crystal, space group, functional, result
silver zinc manganese oxide Ag2ZnMnO4, P2/m, r2SCAN+U, electron occupation of the 2p subshell per oxygen atom 5.1; O 2p-band center vs. VBM (occupied states) -3.90 eV
GaTi2V2Se8, Imm2, r2SCAN shifted to the HSE06 gap, static index of refraction (electronic only) 3.29; ion-clamped dielectric constant 10.8; n at 589 nm 3.59; optical anisotropy Δn in the long-wavelength limit 0.119; birefringence at 589 nm 0.762; absorption threshold for vertical transitions at α = 1 μm⁻¹ 1.04 eV
Ni5Si3, P63/mcm, r2SCAN meta-GGA, unscreened plasma energy of the conduction electrons 3.62 eV; lowest principal unscreened plasma frequency 3.11 eV; lowest bulk plasmon energy 19.49 eV; solar-weighted absorptance of an optically thick sample 47 %; visible transmittance T_vis at a film thickness of 10 nm 26 %; bandwidth of hyperbolic dispersion 0.00 eV
ScK2HCl6, C2/m, r2SCAN+rVV10, me* (DOS) 20 mₑ; effective density of states in the conduction band at 300 K 2.2e+21 per cm³; energy separation to the next conduction band 0.00 eV; effective mass of holes 1.4 mₑ; valence band DOS mass 3.7 mₑ; effective density of states in the valence band at 300 K 1.8e+20 per cm³
LaZr8 intermetallic, I4/mmm, r2SCAN meta-GGA, electron occupation of the 5d subshell per lanthanum atom 2.8; occupied La 5d band centre relative to EF -1.51 eV; electron occupation of the 4f subshell per lanthanum atom 0.2; occupied La 4f band centre relative to EF -0.75 eV; electron occupation of the 4d subshell per zirconium atom 3.1; occupied Zr 4d band centre relative to EF -1.36 eV
Sr2PdAu3 intermetallic, Pmm2, r2SCAN meta-GGA, B0 60 GPa
CuAg2SiSe4, I-4, r2SCAN meta-GGA, EFG Vzz (Cu) -0.57 ×10²¹ V/m²; electric field gradient asymmetry η at the copper nucleus 0.00; magnitude of the Cu quadrupole coupling constant 3.05 MHz; highest-frequency Cu NQR line 1.53 MHz; EFG Vzz (Si) 0.00 ×10²¹ V/m²; EFG Vzz (Se) 22.0 ×10²¹ V/m²
Ba2AgAs, R-3m, r2SCAN+rVV10, E above hull 148 meV atom⁻¹; E_coh per atom 3.47 eV/atom; ρ 4.87 g/cc